{"formula": "clean amorphous InGaZnO4 surface", "case": "surface Ga atom (bonded to 5 O; 4.1 Å below the adsorbate-free surface's top heavy atom) beside reacted GaMe3 (split into C2H6Ga (on O) and CH3 (on Ga)), adsorbed at an areal density of 0.86/nm²", "xc": "HSE06 ΔSCF on r2SCAN+rVV10 geometries", "remark": "its lab check passed, but had no case like this; one small patch, and a learned potential made the glass; other products may be lower", "core-level Ga 2p3/2 binding-energy shift (relative to the substrate's own line) [eV]": 0.26}